Calculated properties

Compound; Space group; Functional; Remark; Result
C2CoN7Sr6; #18; r2SCAN; -; "elastic constant (C44) 21.4 GPa; elastic constant (C55) 24.9 GPa; elastic constant (C66) 31.2 GPa"
CuSe3SrTb; #63; r2SCAN shifted to the HSE06 gap; -; "refractive index at 589 nm (along a) 2.82; refractive index at 589 nm (along b) 2.72; refractive index at 589 nm (along c) 2.80"
La6P2SiTe3; #12; r2SCAN+rVV10; -; "reflectance (450 nm) 32 %; reflectance (550 nm) 28 %; reflectance (633 nm) 23 %; reflectance (650 nm) 23 %"
Ba5GaSi2; #140; r2SCAN; -; "resistivity times mean free path along worst axis 106 ×10⁻¹⁶ Ω m²; spin polarisation of current 0.0 %"
As2AuBa2Rh; #187; r2SCAN+rVV10; -; formation energy -0.96 eV/atom
RhV4S8; P-1; r2SCAN; -; volume 17.0 Å³/atom
LiNi2P2; #139; r2SCAN; -; resistivity times mean free path along worst axis 12.0 ×10⁻¹⁶ Ω m²
Au5Bi; #65; r2SCAN; -; mean interband ε2 from 800 to 2500 nm 45
CdTi2; #139; r2SCAN; -; "plasma frequency 3.26 eV; rms Fermi velocity 3.55 ×10⁵ m/s; resistivity times mean free path 19.5 ×10⁻¹⁶ Ω m²; lowest plasma frequency 3.08 eV; highest plasma frequency 3.35 eV; resistivity times mean free path along best axis 16.5 ×10⁻¹⁶ Ω m²"
In5IrSc6; #71; r2SCAN; -; formation energy -0.60 eV/atom
VO(PO4); C2/m; r2SCAN+rVV10; -; "electron mass (along b) 4.2 m_e; electron mass (along c) 4.6 m_e; electron mass (normal to the bc plane) 37 m_e"
BaBSe3; C2/m; r2SCAN+rVV10; -; "states at the Fermi level per eV per atom of its element (Ba 5d) 0.023; states at the Fermi level per eV per atom of its element (B 2p) 0.012; states at the Fermi level per eV per atom of its element (Se 4p) 0.14"
In5PtY3; #189; r2SCAN; -; "interband ε2 (3 eV) 18; interband ε2 (5 eV) 6.9"
Y6PSe2S3; C2/m; r2SCAN; -; "field gradient Vzz (P) -0.09 ×10²¹ V/m²; field gradient's asymmetry (P) 0.45; field gradient Vzz (Se) 1.14 ×10²¹ V/m²; field gradient's asymmetry (Se) 0.30"
Ca3CoC4; C2/m; r2SCAN; -; "nearest neighbours (C–C) 1.30 Å; nearest neighbours (Co–C) 1.80 Å; nearest neighbours (Ca–C) 2.55 Å"
NPtTi3; #167; r2SCAN; -; "nearest neighbours (Ti–N) 2.06 Å; nearest neighbours (Ti–Pt) 2.62 Å"
Cu2(PO4)(OH); P21/c; r2SCAN+U; -; "largest spin moment within a sphere 0.75 μB; best other order less best altermagnet -1.0 meV per magnetic atom"
CdCm6Si2S14; #143; r2SCAN; -; net moment 0.00 μB per formula unit
Ca5Mg2Ni2; #64; r2SCAN; -; "electrons per atom (filled shells, Ni 3d) 9.1; band centre from the Fermi level (filled shells, Ni 3d) -1.47 eV"
Y6CoSb2; P-62m; r2SCAN+rVV10; -; "shear modulus 32.0 GPa; Young's modulus 82.4 GPa; Poisson ratio 0.29; density 5.75 g/cm³; hydrostatic bulk modulus 64.2 GPa; universal anisotropy index 0.75"
Al2InNi9; #123; r2SCAN; -; "elastic constant (C11) 260 GPa; elastic constant (C12) 158 GPa; elastic constant (C13) 158 GPa; elastic constant (C33) 255 GPa; elastic constant (C44) 131 GPa; elastic constant (C66) 136 GPa"
CuFO2; #31; r2SCAN; -; "energy above hull 138 meV/atom; cohesive energy 3.37 eV/atom; density 4.62 g/cm³"
FS2ScSr; #123; r2SCAN; -; "energy above hull 60 meV/atom; cohesive energy 5.35 eV/atom; density 3.46 g/cm³"
CuPt2W; #123; r2SCAN; metallic, and in good metals electrons carry most of the heat; "electronic thermal conductivity by Wiedemann Franz at 300 K 66 W/(m K); bulk over shear modulus 2.23; longitudinal sound speed 4.65 km/s; transverse sound speed 2.46 km/s; mean sound speed 2.75 km/s; Debye temperature 337 K; minimum lattice thermal conductivity 0.90 W/(m K)"